Simulation summary

Crystal & System & Method & Remark & Result \\
\hline
CH₃C(CH₃)(O)N* → CH₃C(CH₃)N* + O* on Cu(111) & - & RPBE//rev-vdW-DF2 & - & Ea from the adsorbed reactant 0.22 eV \\
decomposition of adsorbed SiHN(C(CH₃)(NCH₃))(CH₃) to adsorbed N,N'-dimethylacetamidinate and adsorbed SiH over Ru(0001) & Me-amd: N,N'-dimethylacetamidinate & rev-vdW-DF2 & this method missed its lab check & Ea from the adsorbed reactant 0.33 eV \\
HCOO* → HCO* + O* on Mo(111) & - & r²SCAN+rVV10//rev-vdW-DF2 & the same calculation in rev-vdW-DF2 missed its lab check & Ea from the adsorbed reactant 0.85 eV \\
reaction SiI* → I* + Si* on Si-terminated C49-TiSi2(021) (axes a < c < b) & - & rev-vdW-DF2 & this method missed its lab check; the barrier may be too low, as DFT didn't follow the whole path & Ea from the adsorbed reactant 0.41 eV \\
dissociation step *Ir(CH₂CHCH₂)(CH₂CCH₂) → *Ir(CH₂CHCH₂) + *CH₂CCH₂ on the (211) facet of Ir & - & r²SCAN+rVV10//rev-vdW-DF2 & the same calculation in rev-vdW-DF2 missed its lab check & Ea from the adsorbed reactant 0.80 eV \\
MoO₂Cl₂(ads) → MoOCl₂(ads) + O(ads) on hexagonal MoSi₂(10-11) (Si termination) & - & r²SCAN+rVV10//rev-vdW-DF2 & the same calculation in rev-vdW-DF2 missed its lab check; the barrier may be too low, as DFT didn't follow the whole path & Ea from the adsorbed reactant 1.28 eV; energy of the activated complex relative to the reactant in the gas phase -2.52 eV \\
surface decomposition of CH₃OH* to CH₃O* + H* on the Si termination of TaSi₂(10-12) & - & RPBE//rev-vdW-DF2 & the surface itself rearranges & Ea from the adsorbed reactant 0.69 eV; energy of the activated complex relative to the reactant in the gas phase 0.65 eV \\
reaction Ni(cyclo[CCHCHCHCH])* → Ni* + cyclo[CCHCHCHCH]* on Ni-terminated δ-Ni2Si(100) (axes b < a < c) & - & RPBE//rev-vdW-DF2 & the saddle has no imaginary mode on a rigid slab & Ea from the adsorbed reactant 0.64 eV \\
SiHCl₃* → SiCl₃* + H* on Rh(211) & - & RPBE//rev-vdW-DF2 & it probably has a faster way to split; further bonds break past the saddle; the reactant is unbound in this method, so this means little & Ea from the adsorbed reactant 0.27 eV \\
the reaction Ta(HN(CH3)2)(N(CH3)2)2N* → Ta(N(CH3)2)2N* + HN(CH3)2* on N-terminated ε-TaN(10-11) & - & optB88-vdW//rev-vdW-DF2 & the same calculation in rev-vdW-DF2 missed its lab check & Ea from the adsorbed reactant 0.78 eV \\
reaction SiHOCH(CH2N(CH3)2)(CH3)* → dmap* + SiH* on Ni/Si-terminated NiSi(010) (axes b < a < c) & dmap: 1-dimethylamino-2-propoxide & r²SCAN+rVV10//rev-vdW-DF2 & the same calculation in rev-vdW-DF2 missed its lab check & Ea from the adsorbed reactant 0.06 eV \\
CH₃NH₂* → CH₃NH* + H* on Ni(111) & - & optB88-vdW//rev-vdW-DF2 & the same calculation in rev-vdW-DF2 missed its lab check & Ea from the adsorbed reactant 1.31 eV; energy of the activated complex relative to the reactant in the gas phase 0.12 eV \\
reaction ring-C6* → chain-C6* on Si-terminated MnP-type RhSi(011) (axes b < a < c) & chain-C6: a chain of bare carbon atoms, ring-C6: a ring of bare carbon atoms & optB88-vdW//rev-vdW-DF2 & the same calculation in rev-vdW-DF2 missed its lab check & Ea from the adsorbed reactant 0.64 eV \\
surface reaction CH₃NH₂_ads → CH₃_ads + NH₂_ads on CoSi₂(111), Si termination & - & optB88-vdW//rev-vdW-DF2 & the same calculation in rev-vdW-DF2 missed its lab check & Ea from the adsorbed reactant 1.87 eV; energy of the activated complex relative to the reactant in the gas phase 0.72 eV \\
the reaction N2H4* → 2 NH2* on Mo/N-terminated β-Mo2N(001) & - & RPBE//rev-vdW-DF2 & - & Ea from the adsorbed reactant 0.24 eV; energy of the activated complex relative to the reactant in the gas phase -0.60 eV \\
AlH₂(CH₃)(ads) → AlH(CH₃)(ads) + H(ads) on Al-terminated θ-phase CuAl₂(001) & - & optB88-vdW//rev-vdW-DF2 & the same calculation in rev-vdW-DF2 missed its lab check & Ea from the adsorbed reactant 0.34 eV; energy of the activated complex relative to the reactant in the gas phase -1.55 eV \\